Simulation summary

NiMn2TiO6 in R3 by HSE => cell volume per atom 10.1 Å^3/atom
rhombohedral Sr2LuIn3O8 in R-3m by rev-vdW-DF2 => calculated lowest direct bandgap 2.034 eV
HgSnZn2Te4 in C2/m by HSE => density of states within about 0.2 eV of the Fermi energy 0.163 states/eV per atom
Sn2CrTe6 in C2/m by r2SCAN+rVV10 => calculated density 6.582 g cm⁻³, mean nearest-neighbour distance 2.850 Å, unit-cell edge length a 14.02 Å, b 4.151 Å, cell length c 9.212 Å, angle between the a and c axes of the conventional cell 96.94 deg
rhombohedral AlSCl in R3m by HSE06+D3 => calculated lowest direct bandgap 5.215 eV, Hill shear modulus 12.82 GPa, VRH Young's modulus 32.49 GPa, elastic stiffness c11 91.25 GPa, elastic stiffness c12 25.77 GPa, elastic stiffness c13 4.21 GPa
orthorhombic Co2PtNi in Amm2 by GGA-PBEsol => cell volume per atom 11.7 Å^3/atom
tetragonal TaRu8 in I4/mmm by r²SCAN => density of states within about 0.2 eV of the Fermi energy 1.084 states/eV per atom
tetragonal HfFe6Ir in P4/mmm, lattice fixed to that of VFe6Ir by r²SCAN => magnetic moment 1.86 Bohr magnetons per atom